First-principles data

compound, space group, functional, result
PtSbSr, No. 109, r2SCAN+rVV10, average Bader charge of Sr 1.44 e; average Bader charge of Pt -1.20 e; average Bader charge of Sb -0.25 e
O8Pb3Ra2, No. 12, DFT (r2SCAN), average Bader charge of Ra 1.67 e; average Bader charge of Pb 2.07 e; average Bader charge of O -1.19 e
Hf2Ni7, C2/m, DFT (r2SCAN), "unscreened Drude ħω_p 3.45 eV; minimum principal-axis bare plasma energy ħω_p,min 3.31 eV; position of the lowest plasmon resonance 15.99 eV; plasmonic quality factor −ε_1/ε_2 at 633 nm 0.28; solar absorptance at zero transmittance 37 %; visible light transmission (VLT) through a 10 nm film 22 %"
BeCl2H6N2, No. 14, r2SCAN+rVV10, effective mass of conduction electrons along a direction inclined 12° to the reciprocal lattice vector a* 0.47 m_e; effective electron mass m*_e (⊥ to that direction) 0.46 m_e
CuLa2MnS5, No. 36, DFT (r2SCAN), volume per atom 20.8 A^3/atom
AsF8Sb, No. 11, r2SCAN+rVV10, calculated bandgap energy 4.49 eV
Hg3Zr, No. 221, DFT (r2SCAN), lightness (L*) 81; redness (a*) -3; CIE b* 4; CIELAB chroma C* 5
CdZnS2, Pmc21, r2SCAN shifted to the HSE06 gap, refractive index n along [100] at λ = 589 nm 2.39; RI at 589 nm (along b) 2.41; index of refraction for c-polarized light (589 nm) 2.42